Calculated properties

Within r²SCAN, diffusion of interstitial zinc in RuSi (Pm-3m) is found to have a μ(Zn) in the lowest-energy state of 0 Bohr magnetons, a relaxation volume in the lowest-energy state of 25.0 Å³, a minimum Zn-Ru distance in the ground state of 2.61 Å and a minimum Zn-Si distance in the ground state of 2.66 Å.